Within PBEsol (partly with r²SCAN force constants) + T-matrix and Boltzmann transport, copper at a substitutional site (CuC) in carbon (Fd3̄m) (neutral charge state, spin moment 3 μ_B, defect density 1×10²⁰ cm⁻³) (remark: the same calculation in r2SCAN missed its lab check; leaves out scattering by the defect's spin or reorientation; from a small supercell, whose images affect the defect strongly) is found to have an average inverse relaxation time for phonon-defect scattering at 4 THz (force-constant change ΔK only) of 0.23 ns⁻¹, an average inverse relaxation time for phonon-defect scattering at 6 THz (force-constant change ΔK only) of 1.3 ns⁻¹, an average inverse relaxation time for phonon-defect scattering at 8 THz (force-constant change ΔK only) of 4.8 ns⁻¹, an average inverse relaxation time for phonon-defect scattering at 12 THz (force-constant change ΔK only) of 120 ns⁻¹, an average inverse relaxation time for phonon-defect scattering at 16 THz (force-constant change ΔK only) of 140 ns⁻¹ and an average inverse relaxation time for phonon-defect scattering at 24 THz (force-constant change ΔK only) of 86 ns⁻¹.

Within rev-vdW-DF2, the reaction Rh(acac)(cod)* → Rh(cyclo[CH2CH2CHCHCH2CHCHCH])(acac)* + H* on Rh(111) precovered with 2.5 CH3 per nm² (1.57 nm² cell, acac: acetylacetonate, cod: 1,5-cyclooctadiene) (remark: the search may have missed a lower arrangement of the layer) is found to have a length of the breaking C-H bond in the transition state of 1.52 Å, an absolute value of the transition-state imaginary frequency, frozen slab of 917 cm⁻¹, a Bader charge on the adsorbate in the transition state (net) of -0.40 e and a zero-point vibrational energy correction to the forward reaction barrier of -0.19 eV.

Within r²SCAN+SOC, B1 yttrium monosulphide (remark: not checked against measurements) is found to have a total Fermi surface area, summed over both spins of 30.5 Å⁻², an average Fermi velocity of 9.70 ×10⁵ m/s and a g(E_F), electronic density of states per atom at the Fermi level of 0.448 states/(eV atom).

gaseous GeH2FCl (name: chlorofluorogermane) was studied in B2GP-PLYP-D3(BJ)//ωB97X-D3(BJ), where its first vertical ionization energy equals 11.86 eV.

Within transition-state theory on rev-vdW-DF2//r²SCAN+rVV10, the reaction O-[C4H12NSi]* + HfI4 → O-HfI3* + [C4H12NSi]I at a full inhibitor layer of bis(dimethylamino)dimethylsilane (bound by SiMe2(NMe2)2 + H* → SiC4H12N* + C2H7N; 1.7 per nm²), less one molecule per cell, on amorphous HfO₂ film surface with an areal OH density of 6.7/nm² (supercell area 1.19 nm², p_gas = 10 Pa) (remark: not checked against measurements; one patch of a glass that a learned potential made; with estimated vibrations) is found to have a base-10 logarithm of the per-site net rate in s⁻¹ at 150 °C, assuming no competing reactions of -7.1, a base-10 logarithm of the per-site net rate in s⁻¹ at 250 °C, assuming no competing reactions of -6.2 and a base-10 logarithm of the per-site net rate in s⁻¹ at 350 °C, assuming no competing reactions of -5.6.

Within r2SCAN, an O atom (bonded to 1 In, 1 Ga and 2 Zn at 1.86 to 2.23 Å) in amorphous In-Ga-Zn-O (In:Ga:Zn = 1:1:4) (defect-free quenched configuration #3) (remark: such values missed their lab check; a learned potential made the glass) is found to have a C_Q (e²qQ/h) of ¹⁷O of 3.61 MHz and an EFG tensor asymmetry of 0.30.

Within r²SCAN+rVV10 on rescaled r²SCAN geometries, O migration by the interstitial mechanism in Ti (P63/mmc) (remark: the same calculation in r2SCAN missed its lab check on diffusivities) is found to have an E_m (3D diffusion, without ZPE) of 2.30 eV and a 3D diffusion barrier with r2SCAN zero-point correction of 2.28 eV.

a N₂ molecule at an interstitial site in amorphous InGaZnO with an In:Ga:Zn ratio of 3:2:1 (site next to a void, relaxing at q = 0 to an N₂ molecule with no N–metal bonds, Fermi level at the CBM, referenced to gas-phase N₂) was studied in HISS (remark: a learned potential made the glass; not checked against measurements; without dispersion; one site in one model), where its formation energy in charge state 0 equals 0.51 eV.

gaseous WO2(OH)2 was studied in PBE0-D3(BJ), where its μ equals 3.03 D, its E_HOMO equals -8.99 eV, its calculated HOMO-LUMO separation equals 7.45 eV, its ZPE equals 87.0 kJ/mol, its S°_298 equals 343 J/(mol K) and its wavenumber of the strongest IR-active mode in the harmonic approximation equals 3913 cm⁻¹.

fluorine substituting for oxygen in amorphous indium gallium zinc oxide (In:Ga:Zn = 2:1:3) (on a fourfold-coordinated O site with In neighbors at 2.15, 2.18, 2.22 and 2.28 Å in the defect-free host) was studied in HSE06 (remark: a learned potential made the glass; not checked against measurements; one site in one model; includes a lasting rearrangement of the glass), where its (-/+) defect level below the bottom of the conduction band equals -1.22 eV.

Within r²SCAN-D4//ωB97X-D3(BJ), the gas-phase electron-impact dissociative ionization e + Rh(SiH₃)(CO)₄ → Rh(CO)₄⁺ + SiH₃ + 2e (remark: not checked against measurements) is found to have a thermochemical threshold at 0 K of 9.52 eV.

Within r2SCAN, a tungsten-on-germanium substitution (WGe) in GeSi₃ (P4̄m2) (alloy with an ordered atomic arrangement) is found to have a shortest W–Si bond length, q = 0 of 2.45 Å, a tungsten displacement from the lattice site in the 0 charge state of 0.03 Å, a shortest W–Si bond length, q = -1 of 2.40 Å and a tungsten displacement from the lattice site in the -1 charge state of 0.03 Å.